DFT results

Calculations on an Au(100) substrate with a pseudomorphic W coating with RPBE (remark: the same calculation in r2SCAN+rVV10 missed its lab check on wetting; a stack has a lower form in a 2×2 cell; a layer relaxed to another structure in this method) yield a formation energy per atom of monolayer 3 relative to the unstrained bulk metal of 0.67 eV.